SnZrBa₂O₆ (space group P4/mmm) / MACE-MPA-0 (machine-learned potential) / softest optical mode frequency at q = 0 (negative if unstable): 79.59 cm⁻¹